DFT results

Task: estimate the DFT (LDA) result for a 2D slab of titanium tribromide [P-1] (1 ML).
Answer: vacuum work function 5.29 eV

Q: What does DFT-r2SCAN give for a (110) slab of Ru2Co3Si5 [P4/mmm] (6.1-Å-thick slab)?
A: The vacuum work function is 4.88 eV.

Task: estimate the PBE+D3 result for Cl substituting for S (ClS) in a sheet of SnSSe (x_Cl = 25%) (remark: doubtful: the k-mesh, or the interpolation on it, may be too coarse).
Answer: vacuum work function 5.22 eV

Q: What does DFT (LDA) give for a 2D slab of GeBi2Te4 [R3m] (number of layers: 2) (remark: doubtful)?
A: The vacuum work function is 5.55 eV.

Q: What does DFT-PBE give for Cl substituting for S (ClS) (site 1 of 3) in a sheet of NbMoS3Se (x_Cl = 16.7%)?
A: The vacuum work function is 5.53 eV.

Task: estimate the DFT-PBE result for a (100) slab of Cu2NiSn [Ama2] (6.5-Å-thick slab).
Answer: vacuum work function 4.54 eV

Q: What does DFT (LDA) give for the (0001) surface of V2Mn [P-3m1] (5.2 Å film) (remark: doubtful)?
A: The vacuum work function is 3.96 eV.

Q: What does DFT-PBEsol give for a (10-11) slab of AuAg [R-3m] (5.0-Å-thick slab)?
A: The vacuum work function is 5.08 eV.

Task: estimate the DFT-PBEsol result for a (010) slab of TiGeSi [C2/c] (4.2-Å-thick slab).
Answer: vacuum work function 4.57 eV

Task: estimate the AM05 result for a (10-11) slab of LaCu2 [P6/mmm] (7.9-Å-thick slab).
Answer: vacuum work function 2.83 eV

Q: What does PBE+D3(BJ) give for a 2D slab of WSTe [Pm] (1 ML)?
A: The vacuum work function is 4.40 eV.

Task: estimate the DFT-PBEsol result for a (110) slab of HfTaC2 [P4/mmm] (6.8-Å-thick slab).
Answer: vacuum work function 3.43 eV

Q: What does DFT-PBEsol give for a (10-10) slab of Sc2In [P63/mmc] (4.3-Å-thick slab)?
A: The vacuum work function is 3.59 eV.

Q: What does DFT-r2SCAN give for a (100) slab of PbSrNb2O6 [I-42m] (11.5-Å-thick slab)?
A: The vacuum work function is 3.11 eV.

Task: estimate the DFT (LDA) result for a (001) slab of monoclinic cobalt diantimonide [P21/c] (5.8-Å-thick slab).
Answer: vacuum work function 4.43 eV

Q: What does DFT (LDA) give for the (001) surface of orthorhombic TiNiSi [Pnma] (7.0 Å film)?
A: The vacuum work function is 4.05 eV.